Calculated properties

rhombohedral LaTlSe₂ (R-3m); r²SCAN; volume 32.4 Å³/atom
tetragonal Ac₄GeS₃ (I4/mmm); r²SCAN; shear modulus 39 GPa; Young's modulus 97 GPa